compound & case & functional & remark & ⁷¹Ga QCC (C_Q) [MHz] \\
\hline
low-density amorphous structure of InGaZnO$_{4}$ at 5.24 grams per cubic centimetre & Ga atom (bonded to 4 O; 3.68 Å from the defect) at an O vacancy holding one H (charge -1; as H on metal; the missing O was bonded to 2 In and 1 Zn; nearest metals In at 1.6 Å, In at 1.8 Å, Zn at 2.2 Å, Zn at 2.6 Å and In at 3.4 Å) & LAK on r2SCAN geometries & such values missed their lab check; a learned potential made the glass; metals trap two of the electrons, and in HSE06 such forms are almost never as stable as charge +1; the sign means little, as η is near 1 & -7.6 \\